Compound, Symmetry, Theory, Remark, Energy of mixing from RbBe4P3 and RbBe4As3 in the R-3m structure [meV/atom]
Rb2Be8As5P, P2/m, HSE, doubtful: it includes the strain energy of another functional's geometry, 5.217